Calculated properties

rev-vdW-DF2 gives Ru(cyclo[CCHCHCHCH])/RuAl(110) (mixed Al/Ru termination) (remark: an adsorbate's ring lies on the surface, and has nearly left its metal) a shortest Ru(adsorbate)–Ru(surface) bond length of 2.40 Å, a d(Ru_ads–Al_surf), shortest of 2.51 Å, a d(C_ads–Al_surf), shortest of 2.28 Å, a d(C_ads–Ru_surf), shortest of 2.25 Å, a d(Ru–C) in the adsorbate of 1.95 Å and a d_max(C-C) within the adsorbate of 1.49 Å.
rev-vdW-DF2 gives adsorbed RuCl4 on Ru(0001) with preadsorbed NH at 7.9 per nm² (lateral cell area: 1.02 nm²) a shortest Ru(adsorbate)–Ru(surface) bond length of 2.52 Å, a d(Cl_ads–Ru_surf), shortest of 2.47 Å and a maximum Ru–Cl bond distance in the adsorbate of 2.40 Å.